Computed values

r²SCAN predicts that the O4RuTi (001) surface (P21/c, no. 14) (9.7 Å film) has a density of states within about 0.2 eV of the Fermi level of 0.325 states/eV per atom.
WC predicts that the AgPt5Zn6 (010) surface (Cmmm, no. 65) (18.0 Å film) has a density of states within about 0.2 eV of the Fermi level of 0.287 states/eV per atom.
MS-PBEl gives the PdTi (010) surface (P21/m, no. 11) (11.3 Å film) a density of states within about 0.2 eV of the Fermi level of 1.204 states/eV per atom.
BEEF-vdW predicts that Co3Ti4W (P4/mmm, no. 123) has a density of states within about 0.2 eV of the Fermi level of 0.997 states/eV per atom.
GGA-PBEsol predicts that PtV7 (I4/mmm, no. 139) has a density of states within about 0.2 eV of the Fermi level of 0.718 states/eV per atom, a shear modulus (Hill average) of 85.49 GPa, a Young's modulus (Hill average) of 227.2 GPa, an elastic constant C11 of 322.8 GPa, an elastic constant C12 of 189.7 GPa and an elastic constant C13 of 150.0 GPa.
PBEsol+U gives K2CuO2 (I4/mmm) a density of states within about 0.2 eV of the Fermi level of 0.796 states/eV per atom, a spin polarisation near the Fermi level of -100 % and a largest spin moment on one atom of 0.321 μB.
GGA-PBEsol predicts that the BaCoFeP2 (100) surface (I-4m2, no. 119) (7.4 Å film) has a density of states within about 0.2 eV of the Fermi level of 0.737 states/eV per atom, a spin polarisation near the Fermi level of -20.40 % and a largest spin moment on one atom of 1.560 μB.
GGA-PBEsol gives the Al2Ru3TaTi4 (110) surface (P4mm, no. 99) (4.3 Å film) a density of states within about 0.2 eV of the Fermi level of 0.887 states/eV per atom.
r²SCAN gives the C14 TaV2 (10-10) surface (8.7 Å film) a density of states within about 0.2 eV of the Fermi level of 1.087 states/eV per atom.
HSE gives Ag4HfSc (P4/mmm, no. 123) a density of states within about 0.2 eV of the Fermi level of 0.324 states/eV per atom.
r²SCAN+SOC gives the AgAu8 (110) surface (I4/mmm, no. 139) (18.3 Å film) (remark: doubtful) a density of states within about 0.2 eV of the Fermi level of 0.251 states/eV per atom.
optB88-vdW predicts that the MoNb3Ta (100) surface (P-1, no. 2) (10.3 Å film) has a density of states within about 0.2 eV of the Fermi level of 1.065 states/eV per atom.